Computed values

formula; space group; case; method; flat-lens zone efficiency at λ = 633 nm [%]
SrHg₃Ti₄O₁₂; R-3; -; Meep, on r2SCAN with the gap of HSE06; 60
Bi2Ti2O7; Fd-3m; -; Meep, on r2SCAN with the gap of HSE06; 69
Mg₃Al₄C₄Se; R-3m; -; Meep, on r2SCAN with the gap of HSE06; 70
Bi₄Au₂O₉; P-42₁c; -; Meep, on r2SCAN with the gap of HSE06; 59
YBi₇Ti₆O₂₄; P1; -; Meep, on r2SCAN with the gap of HSE06; 51
Bi2MoO6; Aea2; -; Meep, on r2SCAN with the gap of HSE06; 51
LiGaWMo2O8; Cm; -; Meep, on r2SCAN with the gap of HSE06; 61
CaHgTi₂O₆; P4₂/nmc; gap: G0W0, wavelength: 633, pitch: 285, height: 316; Meep, on r2SCAN with the gap of G0W0 from r2SCAN; 56
Mg3Al4C4S; P63/mmc; -; Meep, on r2SCAN with the gap of HSE06; 67
LiAlWMo₂O₈; Cmc2₁; -; Meep, on r2SCAN with the gap of HSE06; 69
half-Heusler LiMgP; F-43m; -; Meep, on r2SCAN with the gap of HSE06; 69
Hg₃ZnAu₈O₁₆; C2; -; Meep, on r2SCAN+rVV10 with the gap of HSE06; 76